* cubic SrCl2: GGA-PBE lowest ω_opt(Γ) (< 0 if imaginary) 125.8 cm⁻¹, average ε∞ 2.881, long-wavelength index of refraction (isotropic average) 1.697, optical anisotropy Δn (ne − no) 0.000; vs experiment: electronic permittivity = 2.86 (single crystal, 300 K, from classical oscillator fit to measured reflectivity, far-infrared reflectivity), refractive index = 1.65 (at 589 nm)
* AlAgPtRu (F-43m): GGA-PBEsol mean atomic volume 14.6 Å3/atom
* LiAgGa2 (Fm-3m): SevenNet-l3i5 (machine-learned potential) lowest ω_opt(Γ) (< 0 if imaginary) 74.33 cm⁻¹
* In2NiLa (Cmcm): GGA-PBE a-axis lattice constant 4.478 Å, cell length b 17.26 Å, c-axis length 9.783 Å